Formula; System; Theory; Remark; Projectile kinetic energy at 6.1 fs [eV]; Projectile kinetic energy at 7.4 fs [eV]; Projectile kinetic energy at 12.5 fs [eV]; Projectile kinetic energy at 19.3 fs [eV]; Projectile kinetic energy at 26.6 fs [eV]; Projectile kinetic energy at 32.6 fs [eV]
single WS2 sheet; one impact of a neutral 25 eV H atom, incident along the normal, on a line that passes 0.49 Å from S at the top and 1.42 Å from W 1.6 Å below the top, slab at 0 K, depths below the host's highest atom, negative above it; r²SCAN molecular dynamics; "the pseudopotentials make the closest collision's repulsion too low; one trajectory, not a mean"; 22.85; 0.30; 16.03; 14.54; 14.21; 14.19